Formula & Space group & Functional & Remark & ΔEf [eV atom⁻¹] & lab value \\
\hline
Hf2Zr2TiN5 & I4mm, No. 107 & r2SCAN & - & -1.90 & - \\
Ga2O3 & Pbcn, No. 60 & r²SCAN+D3(BJ) & - & -2.06 & Ga2O3 (monoclinic, C2/m): formation enthalpy -1089.1 kJ/mol (298 K) \\
Sc6S5 & C2/m, No. 12 & r²SCAN+SOC & - & -1.96 & - \\
RbAmO2F2 & R-3m, No. 166 & r2SCAN & - & -2.88 & - \\
KLiCu2Br4 & I222, No. 23 & r2SCAN & - & -1.18 & - \\
Zn3Al5 & R-3m, No. 166 & r2SCAN & - & 0.04 & - \\
La2In2Zn2TeSe5 & Pm, No. 6 & AM05 & doubtful: it includes the strain energy of another functional's geometry & -1.00 & - \\
PdAl2 & Fm-3m & r2SCAN & - & -0.64 & - \\
Tl2HgSiTe4 & I-42m, No. 121 & PBEsol & - & -0.18 & - \\
Mg3N2 & Ia-3 & r²SCAN+D3(BJ) & - & -0.98 & formation enthalpy -461.2 kJ/mol (298 K) \\
YScAsTe & Cm, No. 8 & MACE-MPA-0 (machine-learned potential) & - & -1.41 & - \\
Ga2S2Se & I41md, No. 109 & r²SCAN+D3(BJ) & doubtful: it includes the strain energy of another functional's geometry & -0.82 & - \\
SrCaPtLi & Cm & SCAN & doubtful: it includes the strain energy of another functional's geometry & -0.61 & - \\
Pb5SSe3Te & I4mm, No. 107 & HSE06 & - & -0.55 & - \\
BaSrCaAg3O6 & Cm & LAK & doubtful: it includes the strain energy of another functional's geometry & -1.69 & - \\
MgTiIrPt & I-4m2, No. 119 & rMS-RPBEl & doubtful: it includes the strain energy of another functional's geometry & -0.82 & - \\
CoNiCu3 & I4mm, No. 107 & PBEsol & - & 0.04 & - \\
NbMo3Co3 & P-6m2, No. 187 & r2SCAN & - & 0.05 & - \\
CaMg2Cu4 & I4/mmm, No. 139 & PBEsol & - & -0.05 & - \\
IrPtGe4 & I41/amd & r²SCAN+rVV10+SOC & doubtful: it includes the strain energy of another functional's geometry & -0.26 & - \\
Ba2Sr2Au2O & I4/mmm, No. 139 & TM & doubtful: it includes the strain energy of another functional's geometry & -0.99 & - \\
V4Mo2MnFe & Pmm2, No. 25 & PBEsol & - & -0.17 & - \\
Mg3PdAl3Ge2 & P-62m, No. 189 & r2SCAN & - & -0.39 & - \\
NbMo2Pt & Ama2, No. 40 & MS1 & doubtful: it includes the strain energy of another functional's geometry & -0.27 & - \\
Rh4PtGa5 & P4/mmm, No. 123 & PBEsol & - & -0.66 & - \\
Ti4CP2N & P-3m1, No. 164 & LDA & doubtful: it includes the strain energy of another functional's geometry & -1.50 & - \\
PtNi3 & I4/mmm & r2SCAN & - & -0.09 & - \\
MgHfTiO5 & Cmc21, No. 36 & PBEsol & - & -3.26 & - \\
Rb4RhO4 & C2/m, No. 12 & LDA & doubtful: it includes the strain energy of another functional's geometry & -1.29 & - \\
Hf2PdCu & P4/mmm, No. 123 & r2SCAN & - & -0.36 & - \\
Ge3Sn5 & I-42m & r2SCAN & - & 0.03 & - \\
Ti2PtNi2 & P4/mbm, No. 127 & r2SCAN & - & -0.67 & - \\